Calculated properties

Q: What does OFR2 give for a neutral C vacancy (next to 3 Al and 3 Ti) in Al4Ti2C5 (R-3m) (33-atom cell)?
A: The near-Fermi-level density of states (DOS, window half-width ≈ 0.4 eV) is 0.206 states/eV per atom.

Q: What does r²SCAN give for Au$_{14}$ZnIn (#123)?
A: The near-Fermi-level density of states (DOS, window half-width ≈ 0.4 eV) is 0.308 states/eV per atom.

Task: estimate the LDA+U result for the neutral $\mathrm{Co_{In}}$ defect in InCoF$_{6}$ (#148) (32-atom simulation cell) (remark: doubtful: the cells may differ in a second way, such as a distortion that only some of them made, so their differences needn't come from the stated change).
Answer: near-Fermi-level density of states (DOS, window half-width ≈ 0.4 eV) 0.180 states/eV per atom

Task: estimate the HSE result for the $\mathrm{Sb_{Bi}}$ defect (9-fold site) in Ba$_{7}$Bi$_{3}$O$_{2}$ (#139) (1/6 substitution).
Answer: near-Fermi-level density of states (DOS, window half-width ≈ 0.4 eV) 0.402 states/eV per atom